A pair made of carbon-site boron and a silicon antisite on the carbon site (BC–SiC) in 4H-SiC (4H polytype, charge +1, on the C site with 4 Si at 1.89 Å, atom: B with 4 Si at 1.92 to 2.12 Å, part of the defect) was studied in HSE06 ΔSCF on r2SCAN geometries (remark: such values missed their lab check, which had only other elements; less sure, as charge may have moved towards the hole), where its B 1s XPS chemical shift vs. B on the Si site (q = -1) equals -1.33 eV.